Nb2Sn2S7Se (space group P3m1)
functional: rev-vdW-DF2
electronic DOS in a window of about ±0.4 eV centered on the Fermi energy: 0.527 states/eV per atom

AgCu2GaS4 (space group Pmn21), -3% uniaxial strain along [001]
functional: PBEsol+SOC
electronic DOS in a window of about ±0.4 eV centered on the Fermi energy: 0.681 states/eV per atom